DFT results

At the r2SCAN level, orthorhombic CaCuO<sub>2</sub> in No. 65 (+0.5% uniaxial deformation along [001]) shows a density of states N(E) averaged over approximately E<sub>F</sub> ± 0.2 eV of 0.272 states/eV per atom, a ΔE vs. the undeformed cell of 0.174 meV per atom and a σ (uniaxial, tension positive) of 0.963 GPa.

At the WC level, cubic Ta<sub>7</sub>Ge in No. 200 shows a density of states N(E) averaged over approximately E<sub>F</sub> ± 0.2 eV of 0.776 states/eV per atom.

According to BEEF-vdW, Au6In2Sn in C2/m has a density of states N(E) averaged over approximately E<sub>F</sub> ± 0.2 eV of 0.316 states/eV per atom.

At the HSE06+D3(BJ) level, monoclinic NbSn<sub>2</sub>Se<sub>2</sub>S<sub>4</sub> in No. 12 (ε<sub>biax</sub> = -0.75% in the (001) plane) shows a density of states N(E) averaged over approximately E<sub>F</sub> ± 0.2 eV of 0.153 states/eV per atom, a ΔE vs. the undeformed cell of 0.842 meV per atom and a ⟨σ<sub>∥</sub>⟩ (tension positive) of -0.882 GPa.